alpha-quartz germania (P3121), Cl interstitial, ground-state configuration along the migration path | hybrid DFT (HSE06) (remark: a rival form or path lies close; not checked against measurements) | lowest principal value of the defect elastic dipole, q = -1, Fermi energy at the valence-band maximum (expansion positive) 5.2 eV | second-largest principal value of the elastic dipole tensor Pij at q = -1 with the Fermi level at the valence band edge (positive sign for expansion) 7.4 eV | elastic dipole tensor, max. principal value (q = -1, EF at VBM, > 0 for expansion) 9.8 eV